Simulation summary

- Ga4TeSe2S in P3m1: DFT (LDA) (remark: doubtful: it includes the strain energy of another functional's geometry) formation energy from the elements -0.48 eV/atom
- InBNP in R3m: DFT-PBEsol formation energy from the elements -0.21 eV/atom
- CuIn in R-3m: PBE+D3(BJ) formation energy from the elements 0.20 eV/atom
- B4AlNAs4 in R3m: SevenNet-0 (machine-learned potential) formation energy from the elements -0.23 eV/atom
- Sc2Si2O7 in P21/m: vdW-DF-cx (remark: doubtful: it includes the strain energy of another functional's geometry) formation energy from the elements -3.25 eV/atom
- Ti4InAlC2 in P-6m2: DFT-r2SCAN (remark: doubtful: it includes the strain energy of another functional's geometry) formation energy from the elements -0.81 eV/atom
- TaSn2Se6 in P-3m1: DFT-PBE (remark: doubtful: it includes the strain energy of another functional's geometry) formation energy from the elements -0.41 eV/atom
- SiSH2 in P4/mmm: DFT-PBE formation energy from the elements 0.18 eV/atom
- In2Ga3AlN6 in Cm: DFT-PBE formation energy from the elements -0.40 eV/atom
- CdSnS2 in P4/nmm: MACE-MPA-0 (machine-learned potential) (remark: doubtful: it includes the strain energy of another functional's geometry) formation energy from the elements -0.28 eV/atom
- HfO2 in Pca21: DFT-PBE (remark: doubtful: it includes the strain energy of another functional's geometry) formation energy from the elements -3.40 eV/atom; vs measured: HfO2 (phase not stated): formation enthalpy -1113.5 kJ/mol (298 K)
- Pt5Ge2Si3 in P4/mmm: DFT-PBE (remark: doubtful: it includes the strain energy of another functional's geometry) formation energy from the elements -0.21 eV/atom